First-principles data

At the PET-OMAD-S (machine-learned potential) level, Cs2CaCu2S4 (C2/m) (remark: without LO-TO splitting) shows a highest phonon wavenumber at q = 0 (without LO–TO splitting) of 286 cm⁻¹.
According to SevenNet-0 (machine-learned potential), CuPdAgIn (Pmm2) (remark: without LO-TO splitting) has a highest phonon wavenumber at q = 0 (without LO–TO splitting) of 176 cm⁻¹.
According to DFT-r2SCAN, FePt6Cu (P4/mmm) (remark: without LO-TO splitting) has a highest phonon wavenumber at q = 0 (without LO–TO splitting) of 200 cm⁻¹.
At the PET-OMat-S (machine-learned potential) level, Ta2VSiC4 (P3m1) (remark: without LO-TO splitting) shows a highest phonon wavenumber at q = 0 (without LO–TO splitting) of 698 cm⁻¹.
At the DFT-r2SCAN level, γ-ZrH (P42/mmc) (+1.6% biaxial strain in the (001) plane) (remark: without LO-TO splitting) shows a highest phonon wavenumber at q = 0 (without LO–TO splitting) of 1303 cm⁻¹.
At the PET-OMat-S (machine-learned potential) level, BaRhIrSi2 (I-4m2) (remark: without LO-TO splitting) shows a highest phonon wavenumber at q = 0 (without LO–TO splitting) of 364 cm⁻¹.
According to MACE-MPA-0 (machine-learned potential), Pb2ZnS2Se (Cmc21) (remark: without LO-TO splitting) has a highest phonon wavenumber at q = 0 (without LO–TO splitting) of 242 cm⁻¹.
At the MACE-MPA-0 (machine-learned potential) level, HfTa6P4 (P-6m2) (remark: without LO-TO splitting) shows a highest phonon wavenumber at q = 0 (without LO–TO splitting) of 433 cm⁻¹.
According to DFT-PBEsol, Fe6AlGe (P-6m2) (FM spin arrangement) (remark: without LO-TO splitting) has a highest phonon wavenumber at q = 0 (without LO–TO splitting) of 368 cm⁻¹.
According to BEEF-vdW, Ti2Co3Zn (R-3m) (remark: without LO-TO splitting) has a highest phonon wavenumber at q = 0 (without LO–TO splitting) of 399 cm⁻¹.
At the DFT-PBEsol level, Sc2PtGa (P4/mmm) (remark: without LO-TO splitting) shows a highest phonon wavenumber at q = 0 (without LO–TO splitting) of 282 cm⁻¹.
According to HSEsol, TiNbPb2As2 (P4mm) (remark: without LO-TO splitting) has a highest phonon wavenumber at q = 0 (without LO–TO splitting) of 287 cm⁻¹.
At the PET-OMat-S (machine-learned potential) level, La2Mn17 (R-3m) (remark: without LO-TO splitting) shows a highest phonon wavenumber at q = 0 (without LO–TO splitting) of 312 cm⁻¹.
At the PET-OMat-S (machine-learned potential) level, Ti7Ni (Im-3m) (remark: without LO-TO splitting) shows a highest phonon wavenumber at q = 0 (without LO–TO splitting) of 234 cm⁻¹.
According to MACE-MPA-0 (machine-learned potential), MnFe2Ni (P4/mmm) (remark: without LO-TO splitting) has a highest phonon wavenumber at q = 0 (without LO–TO splitting) of 231 cm⁻¹.
At the MACE-MPA-0 (machine-learned potential) level, Cs2TiCl4IBr (I4mm) (remark: without LO-TO splitting) shows a highest phonon wavenumber at q = 0 (without LO–TO splitting) of 308 cm⁻¹.
According to DFT-HSE06, CaAu5Si2 (Immm) (remark: without LO-TO splitting) has a highest phonon wavenumber at q = 0 (without LO–TO splitting) of 369 cm⁻¹.
According to PET-OMAD-S (machine-learned potential), Hg2Al3 (P-3m1) (remark: without LO-TO splitting) has a highest phonon wavenumber at q = 0 (without LO–TO splitting) of 227 cm⁻¹.
At the PET-OMat-S (machine-learned potential) level, Mg4PbP2Bi2 (P4/mmm) (remark: without LO-TO splitting) shows a highest phonon wavenumber at q = 0 (without LO–TO splitting) of 342 cm⁻¹.
According to DFT-HSE06, rock salt YSe (remark: without LO-TO splitting) has a highest phonon wavenumber at q = 0 (without LO–TO splitting) of 211 cm⁻¹.
At the DFT-HSE06 level, Lu2SbO2 (I4/mmm) (remark: without LO-TO splitting) shows a highest phonon wavenumber at q = 0 (without LO–TO splitting) of 577 cm⁻¹.
At the PET-OMat-S (machine-learned potential) level, Fe4Al3Ge (P4/mmm) (remark: without LO-TO splitting) shows a highest phonon wavenumber at q = 0 (without LO–TO splitting) of 337 cm⁻¹.
At the MACE-MPA-0 (machine-learned potential) level, BaTaRhO6 (P312) (remark: without LO-TO splitting) shows a highest phonon wavenumber at q = 0 (without LO–TO splitting) of 674 cm⁻¹.
According to SevenNet-l3i5 (machine-learned potential), CaBi2TiO6 (R3) (remark: without LO-TO splitting) has a highest phonon wavenumber at q = 0 (without LO–TO splitting) of 624 cm⁻¹.
At the DFT-r2SCAN level, BaOsF6 (R-3) (remark: without LO-TO splitting) shows a highest phonon wavenumber at q = 0 (without LO–TO splitting) of 624 cm⁻¹.
According to r2SCAN+D3(BJ), C2H2Cl4 (P21/c) (pressurized to 1 GPa) (remark: without LO-TO splitting) has a highest phonon wavenumber at q = 0 (without LO–TO splitting) of 3116 cm⁻¹.
At the DFT-PBEsol level, In5AlP3Sb3 (P3m1) (remark: without LO-TO splitting) shows a highest phonon wavenumber at q = 0 (without LO–TO splitting) of 414 cm⁻¹.
At the MACE-MPA-0 (machine-learned potential) level, Nb3Ru2Mo4 (P-3m1) (remark: without LO-TO splitting) shows a highest phonon wavenumber at q = 0 (without LO–TO splitting) of 214 cm⁻¹.
At the PET-OMat-S (machine-learned potential) level, MgCo2O3 (Cmmm) (remark: without LO-TO splitting) shows a highest phonon wavenumber at q = 0 (without LO–TO splitting) of 658 cm⁻¹.
According to PET-MAD-S 1.6 (machine-learned potential), HfPd2Cu (I4/mmm) (remark: without LO-TO splitting) has a highest phonon wavenumber at q = 0 (without LO–TO splitting) of 196 cm⁻¹.
At the MACE-MPA-0 (machine-learned potential) level, Sr4Co5Pd3Sn2Ge6 (Fmm2) (remark: without LO-TO splitting) shows a highest phonon wavenumber at q = 0 (without LO–TO splitting) of 226 cm⁻¹.
At the DFT-PBEsol level, Zr2Ti2BiSb (I4mm) (remark: without LO-TO splitting) shows a highest phonon wavenumber at q = 0 (without LO–TO splitting) of 295 cm⁻¹.